Calculated properties

Compound  Symmetry  Method  Remark  Result
O6 Pb2 Sn1 Ti1  P4/mmm  GGA-PBEsol  doubtful: it includes the strain energy of another functional's geometry  energy of formation -1.9 eV per atom
PbSnO2  P4mm  rev-vdW-DF2  -  lowest optical phonon at the zone centre (negative if imaginary) 97.71 cm⁻¹